Computed values

Task: estimate the PBE result for gamma-TiCu [P4/nmm, #129].
Answer: density of states within about 0.2 eV of the Fermi energy 0.603 states/eV per atom and mean magnitude of the group velocity on the Fermi surface 3.901 10⁵ m/s

Q: What does LDA give for a film, in (111) orientation, of LiZn (t ≈ 11 Å, outermost Li atoms replaced with Au)?
A: The density of states within about 0.2 eV of the Fermi energy is 0.309 states/eV per atom.

Q: What does r2SCAN give for the (001) surface of beta-tin Si [I41/amd] (16.5 Å film)?
A: The density of states within about 0.2 eV of the Fermi energy is 0.340 states/eV per atom.

Q: What does optB88-vdW give for a film, in (001) orientation, of CoP (roughly 11 angstroms thick)?
A: The density of states within about 0.2 eV of the Fermi energy is 0.416 states/eV per atom.

Q: What does PBEsol give for a HfMoN2(11-20) slab [P-6m2, #187] (7.2 Å slab)?
A: The density of states within about 0.2 eV of the Fermi energy is 0.416 states/eV per atom.

Q: What does WC give for Ti2GaAl [Pmmm, #47]?
A: The density of states within about 0.2 eV of the Fermi energy is 0.840 states/eV per atom.

Task: estimate the r²SCAN+rVV10 result for the (111) surface of Ru2P [Fm-3m] (9.5 Å film).
Answer: density of states within about 0.2 eV of the Fermi energy 1.254 states/eV per atom

Task: estimate the LDA result for WC-type NbN [P-6m2].
Answer: density of states within about 0.2 eV of the Fermi energy 0.124 states/eV per atom

Task: estimate the PBEsol result for a CoCu(11-20) slab [R-3m, #166] (4.9 Å slab).
Answer: density of states within about 0.2 eV of the Fermi energy 1.020 states/eV per atom, degree of spin polarisation around EF -62.15 % and maximum site-projected spin moment 1.809 μ_B

Q: What does LDA give for TaMoSe4 [Cm, #8]?
A: The density of states within about 0.2 eV of the Fermi energy is 0.539 states/eV per atom.

Task: estimate the PBEsol result for a WMo(010) slab [Cmmm, #65] (11.1 Å slab).
Answer: density of states within about 0.2 eV of the Fermi energy 0.734 states/eV per atom

Task: estimate the PBEsol result for the (100) surface of Ag2CuSn [P21/m] (14.6 Å film).
Answer: density of states within about 0.2 eV of the Fermi energy 0.299 states/eV per atom